First-principles data

RPBE predicts that tetragonal germanium(IV) oxide has a theoretical minimum direct band gap of 0.482 eV. Experimentally, GeO2 (P42/mnm) has an optical gap of 5.35 eV (rutile, direct-allowed transition).

HSE06@PBE gives tetragonal ordered W0.5Mo0.5O3 (P4mm) (biaxially strained by -1% in the (001) plane) a theoretical minimum direct band gap of 1.800 eV.

HSE gives orthorhombic ordered Sn0.125Si0.375Ge0.5 (Pmm2) a theoretical minimum direct band gap of 0.844 eV.

LDA gives trigonal WMoS2Te2 (P3m1) (+4.5% biaxial (0001) strain at constant perpendicular cell length) (remark: doubtful: the gap is so narrow that the bands may be crossed or inverted) a theoretical minimum direct band gap of 0.971 eV.